Q: What does r²SCAN+rVV10 give for the lithium barium aluminum nitride LiBaAl3N4 (No. 88)?
A: The D_calc is 4.33 g/cm^3, the E_compound − E_competing phases is 28 meV/atom and the atomization energy per atom is 5.15 eV/atom.